We ran DFT (PBE) on GaAlO$_3$ (R3m) (remark: without LO-TO splitting) and found that its highest optical phonon frequency at Γ is 737 cm-1.

We ran PET-OMat-S (machine-learned potential) on Sc$_2$YAlN$_4$ (C2/m) and found that its softest optical mode frequency at q = 0 (negative if unstable) is -70.65 cm-1.